{"compound": "Ag at the Σ17 (410)[001] symmetric tilt grain boundary in fcc Cu", "system": "substitutional at Cu site, 1.26 solute atoms/nm²", "method": "LAK + Landauer transport", "remark": "the same calculation in r2SCAN missed its lab check on pure metals' clean boundaries; may not be converged", "ΔγGB (specific resistance change from the clean GB) [fΩ m²]": 0.010, "RA [fΩ m²]": 0.143, "average reflection probability R [%]": 13.9, "Landauer conductance per unit area [×10¹⁵ S/m²]": 0.9742}
{"compound": "bcc Mo asymmetric Σ75 (3 -4 0)/(2 -11 10) GB, 52.2° misorientation, with interstitial S", "system": "site 2 of 93, sorted from most to least stable with an ML potential, 0.67 solute atoms nm⁻²", "method": "r²SCAN + Landauer transport", "remark": "this method missed its lab check on pure metals' clean boundaries", "ΔγGB (specific resistance change from the clean GB) [fΩ m²]": 0.025, "RA [fΩ m²]": 0.970, "1 − T̄ for electrons incident from the (3 -4 0) grain (T̄ = mean transmission probability) [%]": 53.7, "1 − T̄ for electrons incident from the (2 -11 10) grain (T̄ = mean transmission probability) [%]": 53.0, "Landauer conductance per unit area [×10¹⁵ S/m²]": 0.5497}